DFT results

Calculations on Tl4TiTe4 in P21/c with r2SCAN+rVV10 yield a B0 of 20 GPa.